* AlB2-type TiB2 [P6/mmm], Nb substituting for Ti, 12.5% Nb: TPSS near-Fermi-level density of states (DOS, window half-width ≈ 0.4 eV) 0.174 states/eV per atom
* Ca2GaBi4 [I4/mmm], neutral Ca-on-Bi antisite, 28-atom cell: HSE near-Fermi-level density of states (DOS, window half-width ≈ 0.4 eV) 0.323 states/eV per atom